DFT results

Crystal & Symmetry & Method & G-modulus [GPa] & Modulus of elasticity in tension [GPa] & Poisson ratio & Mass per unit volume [g/cm3] & Bulk modulus B [GPa] & Ranganathan–Ostoja-Starzewski anisotropy index \\
\hline
CuLaSi2Zn & I-4m2 & r2SCAN meta-GGA & 62.8 & 156 & 0.24 & 6.08 & 101 & 0.11 \\
CdCl4In2 & Pbam & r2SCAN+rVV10 & 10.4 & 26.3 & 0.27 & 4.16 & 19.1 & 0.09 \\
MnNbNi2 & P4/mmm & r2SCAN meta-GGA & 91.2 & 234 & 0.28 & 8.71 & 176 & 0.86 \\
Co(NO3)2·2H2O & P21/c & r2SCAN+U+rVV10 & 17.6 & 44.0 & 0.25 & 2.60 & 27.6 & 1.3 \\